First-principles data

Q: What does r2SCAN+rVV10 give for a C atom (in C2H5; bonded to 3 H and C) of reacted ZnEt2 (split into C2H5ClZn (with Cl from the slab, on Cl) and C2H5 (on Ge)) on chlorine-passivated Si0.5Ge0.5(100)-2×1 surface (one Cl on each dimer atom) (surface concentration Γ = 0.82 nm⁻²) (remark: one random arrangement of the alloy; other products may be lower)?
A: The bond length C-H is 1.09 Å, the bond length C-C is 1.52 Å and the height above the adsorbate-free surface's top heavy atom is 0.9 Å.

Q: What does r2SCAN+rVV10 give for a C atom (bonded to 2 H, C and Al; one of 3 alike) of intact adsorbed AlEt3 on bare, unpassivated (100) MgO (surface concentration Γ = 0.71 nm⁻²)?
A: The bond length C-H is 1.10 Å, the bond length C-C is 1.54 Å, the bond length C-Al is 2.01 Å and the height above the adsorbate-free surface's top heavy atom is 2.7 Å.

Q: What does r2SCAN+rVV10 give for a C atom (bonded to 3 H and Al) of intact adsorbed AlMeCl2 on α-cristobalite SiO2(101) surface with 2.4 OSi(CH3)3 and 2.4 OH groups per nm² (surface concentration Γ = 0.61 nm⁻²) (remark: one of several forms of this termination)?
A: The bond length C-H is 1.09 Å, the bond length C-Al is 1.94 Å and the height above the adsorbate-free surface's top heavy atom is -0.5 Å.

Q: What does r2SCAN+rVV10 give for a C atom (bonded to 3 H and Si; one of 2 alike) of intact adsorbed SiMe2Cl2 on amorphous HfO2 with 6.7 OH per nm² (coverage 0.84 per nm²) (remark: one small patch, and a learned potential made the glass; at best metastable, as a reacted form is lower; a bond of the surface opens)?
A: The bond length C-H is 1.09 Å, the bond length C-Si is 1.86 Å and the height above the adsorbate-free surface's top heavy atom is 1.0 Å.

Q: What does r2SCAN+rVV10 give for a C atom (bonded to 3 H and C) of intact adsorbed EtOH on clean (110) surface of tantalum (surface concentration Γ = 0.81 nm⁻²) (remark: at best metastable, as a reacted form is lower)?
A: The bond length C-H is 1.09 Å, the bond length C-C is 1.50 Å and the height above the adsorbate-free surface's top heavy atom is 4.0 Å.

Q: What does r2SCAN+rVV10 give for a C atom (bonded to 3 H and C) of intact adsorbed EtOH on fluorinated wurtzite ZnO(10-10), with 11.9 F per nm² (coverage 0.75 per nm²) (remark: the surface is metastable, as it has a lower form)?
A: The bond length C-H is 1.09 Å, the bond length C-C is 1.51 Å and the height above the adsorbate-free surface's top heavy atom is 1.9 Å.

Q: What does r2SCAN+rVV10 give for a C atom (in C6H12NSi2; bonded to 3 H and Si; C-Si 1.87 Å; one of 2 alike) of reacted SiMe3(NHSiMe3) (split into C6H12NSi2 (on Ti) and 7 × H (on Ti)) on bare Ti(0001) (coverage 0.84 per nm²) (remark: other products may be lower)?
A: The bond length C-H is 1.09 Å and the height above the adsorbate-free surface's top heavy atom is 4.1 Å.

Task: estimate the r2SCAN+rVV10 result for a C atom (bonded to 3 H and C) of intact adsorbed EtSH on bare a-Al2O3 (surface concentration Γ = 0.90 nm⁻²) (remark: one small patch, and a learned potential made the glass; at best metastable, as a reacted form is lower).
Answer: bond length C-H 1.09 Å, bond length C-C 1.51 Å and height above the adsorbate-free surface's top heavy atom 1.6 Å